Crystal & System & Theory & Remark & Thermochemical onset at 0 K [eV] \\
\hline
gas-phase dissociative ionization e⁻ + AlCl(NHtBu) → Al(NHtBu) + Cl⁺ + 2 e⁻ & - & r2SCAN-D4//ωB97X-D3(BJ) & not checked against measurements & 16.69 \\
gas-phase dissociative ionization e⁻ + GeH2(NCMe) → GeH(NCMe) + H⁺ + 2 e⁻ & NCMe: acetonitrile & PBE0-D3(BJ)//ωB97X-D3(BJ) & not checked against measurements & 16.42 \\
the gas-phase dissociative ionization e⁻ + Co(CO)2(NO)(NH3) → Co(CO)2(NH3)⁺ + NO + 2 e⁻ & - & B2GP-PLYP-D3(BJ)//ωB97X-D3(BJ) & not checked against measurements & 7.50 \\
the gas-phase dissociative ionization e⁻ + CH2FCH2F → CH2F⁺ + CH2F + 2 e⁻ & parent molecule: 1,2-difluoroethane & B2GP-PLYP-D3(BJ)//ωB97X-D3(BJ) & this method's mean absolute error is over its lab check's limit & 12.84 \\